## Sr3Cu3(PO4)4 (C2/c)
DFT (r2SCAN) results
conduction-band effective mass along b: 9.5 mₑ

## Fe4Rh5 (I4/mmm, tetragonal)
DFT (r2SCAN) results
lightness (L*): 86
a* value: -2
CIELAB b*: 0.00
chroma C*: 2

## Pb2ScInBr8 (P2/m, monoclinic)
r2SCAN with spin–orbit coupling results
valence-band spin splitting Δ_v: 0.00 meV
spin-splitting parameter α of the valence band: 0.00 eV Å
spin splitting Δ_CB: 0.00 meV
linear spin-splitting coefficient of the conduction band: 0.00 eV Å

## SrSn5Se6 (C2/m)
r2SCAN shifted to the HSE06 gap with spin–orbit coupling results
calculated absorption onset energy minus bandgap: 0.33 eV
photon energy hν at the 10 per micron onset of direct absorption: 1.14 eV
direct optical absorption coefficient α at λ = 589 nm: 58 per μm
ideal PCE at 0.5 μm absorber thickness (direct transitions only): 5.5 %

## BaPdO3 (P63mc)
DFT (r2SCAN) results
bulk/shear modulus ratio: 2.63
longitudinal elastic wave velocity (v_l): 4.05 km s⁻¹
v_t: 2.03 km s⁻¹
Debye-averaged speed of sound: 2.28 km s⁻¹
T_D: 275 K
minimum lattice thermal conductivity κ_min: 0.74 W m⁻¹ K⁻¹

## Sr4BiSbBr2 (P2/m, monoclinic)
r2SCAN+rVV10 results
heat of formation: -1.6 eV per atom

## NaTlZnCl4 (P21/m, monoclinic)
r2SCAN+rVV10 results
mean Bader basin volume V_Bader of Na: 9.8 Å³
mean Bader basin volume V_Bader of Tl: 31.1 Å³
mean Bader basin volume V_Bader of Zn: 11.8 Å³
mean Bader basin volume V_Bader of Cl: 32.0 Å³

## BaNi4Si4 (I4/m, tetragonal)
DFT (r2SCAN) results
heat of formation: -0.5 eV per atom

## K3TaO4 (Fmm2, orthorhombic)
r2SCAN shifted to the HSE06 gap results
photon energy hν at the 1 per micron onset of direct absorption: 6.49 eV
calculated absorption onset energy minus bandgap: 0.90 eV
photon energy hν at the 10 per micron onset of direct absorption: 7.03 eV
direct optical absorption coefficient α at λ = 589 nm: 0.00 per μm
ideal PCE at 0.5 μm absorber thickness (direct transitions only): 0.0 %

## LaCuTe2 (P-421m, tetragonal)
r2SCAN+rVV10 shifted to the HSE06 gap results
ordinary refractive index at 589 nm: 3.80
n_c(589 nm): 3.47

## PdCuAg (C2/m)
DFT (r2SCAN) results
mean Bader basin volume V_Bader of Pd: 16.3 Å³
mean Bader basin volume V_Bader of Cu: 11.9 Å³
mean Bader basin volume V_Bader of Ag: 15.6 Å³

## TiTaCr (Imma, orthorhombic)
DFT (r2SCAN) results
Ti 3d orbital occupancy per atom: 2.8
titanium 3d band centre (filled states only, Fermi level at zero): -1.06 eV
Ta 5d orbital occupancy per atom: 4.2
tantalum 5d band centre (filled states only, Fermi level at zero): -1.86 eV
Cr 3d orbital occupancy per atom: 5.2
chromium 3d band centre (filled states only, Fermi level at zero): -1.71 eV

## CaBi2NbO8 (Cmmm, orthorhombic)
DFT (r2SCAN) results
resistivity × MFP, worst axis: 169 ×10⁻¹⁶ Ω m²

## Ba3Al2P4 (Pnma, orthorhombic)
r2SCAN+rVV10 shifted to the HSE06 gap results
calculated absorption onset energy minus bandgap: 0.15 eV
photon energy hν at the 10 per micron onset of direct absorption: 2.67 eV
direct optical absorption coefficient α at λ = 589 nm: 0.43 per μm
ideal PCE at 0.5 μm absorber thickness (direct transitions only): 17.8 %

## C4H8Cl2NpO3 (C2/c, monoclinic)
r2SCAN+rVV10 results
elastic tensor component C11: 24.7 GPa
elastic tensor component C12: 5.4 GPa
elastic tensor component C13: 8.9 GPa
elastic tensor component C22: 32.1 GPa
elastic tensor component C23: 14.2 GPa
elastic tensor component C33: 49.8 GPa

## ScMgNiRh (F-43m, cubic)
DFT (r2SCAN) results
magnetization M: 0.0 Bohr magnetons per atom